DFT results

defect complex of W_Ga and H near the interface of amorphous Al₂O₃ on amorphous InGaZnO₄ (a-InGaZnO₄ side of interface 2, d = 2.6 Å) was studied in HISS (remark: one site in one model; shallow levels aren't counted; includes a wider rearrangement of the stack; its depth differs with its charge), where its stable charge across the gap of amorphous InGaZnO4 equals 4 e.
Within DD-PBE0, interstitial O in amorphous InGaZnO4 (cooled at 3 K/ps) (at a site where it rests at charge 0 as a peroxide ion, with O bonded to In at 2.19 Å, In at 2.22 Å, Zn at 2.26 Å, and O bonded to Ga at 2.10 Å, Zn at 2.11 Å) (remark: a learned potential made the glass; not checked against measurements, and a related check on crystals missed; a single hole may be bound too weakly; one site in one model) is found to have a transition level below conduction band (0/-1) of 1.43 eV and a transition level above valence band (0/-1) of 2.24 eV.
A Zn atom (bonded to 4 O; to 5 O without the defect; 2.33 Å from the defect) at an O vacancy (charge 0; the missing O was bonded to 2 Ga and 2 Zn; nearest metals Zn at 2.1 Å, Ga at 2.2 Å, Ga at 2.2 Å, Zn at 2.3 Å and Ga at 3.5 Å) in a-Ga-Zn-O (cation ratio Ga:Zn = 2:1) was studied in HSE06 on r²SCAN geometries (remark: such values missed their lab check; a learned potential made the glass), where its quadrupole coupling C_Q of ⁶⁷Zn equals -25.3 MHz.
Within DFT-HSE06, the B–vacancy complex (B(N)–V(N)) in h-boron nitride (space group P6₃/mmc) (at the measured lattice, charge 0, spin 1/2, about Cs symmetry, nucleus: N with 3 B at 1.39 to 1.44 Å, 2.51 Å from the atom with the most spin) is found to have a principal ¹⁴N hyperfine value (smallest in size) of -1.11 MHz, a principal ¹⁴N hyperfine value (middle in size) of -1.51 MHz, a principal ¹⁴N hyperfine value (largest in size) of 4.90 MHz and a core-polarization part of the isotropic ¹⁴N hyperfine coupling of -2.06 MHz.
Within rev-vdW-DF2, atomic H adsorbed on Al-terminated θ-CuAl2(001) precovered with 2.2 dmap per nm² (1.83 nm² cell, dmap: 1-dimethylamino-2-propoxide) (remark: this method missed its lab check on clean surfaces; the surface itself rearranges; the clean surface's cell may differ in width) is found to have a change in adsorption energy from the clean surface (positive if weaker) of -0.21 eV.
An Au-on-In substitution (Au(In)) in bixbyite indium(III) oxide (charge +1, spin 1/2, on the In site with 6 O at a mean 2.18 Å, about Ci symmetry, nucleus: In with 6 O at 2.12 to 2.28 Å, 3.38 Å from the atom with the most spin, mean of 2 alike) was studied in DFT-HSE06 (remark: this charge is never the stable one; the isotropic part lacks core polarization), where its isotropic ¹¹⁵In hyperfine coupling a equals -53.5 MHz and its axial ¹¹⁵In hyperfine coupling b (A∥ = a + 2b) equals -0.88 MHz.
A Si monovacancy (V(Si)) in zirconium orthosilicate (ZrSiO₄) (space group I4₁/amd) (net magnetization 2 μB (q = 0), 1 μB (q = -1)) was studied in DD-r²SCAN (remark: the same atoms are lower as another defect; from an extrapolated curve; such barriers missed their lab check, and real ones can be far lower), where its classical capture barrier from the configuration-coordinate curves (electron capture at charge 0) equals 1.56 eV and its classical capture barrier from the configuration-coordinate curves (hole capture at charge -1) equals 0.63 eV.
Within DFT-r2SCAN, Co on Mg's site in MgO (space group Fm-3m) (net spin 3 μB at charge 0 and 2 μB at charge -1) is found to have a mass-weighted displacement ΔQ between the charge states (0/-1) of 1.11 amu^½ Å and a largest displacement of an atom between the charge states (0/-1) of 0.09 Å.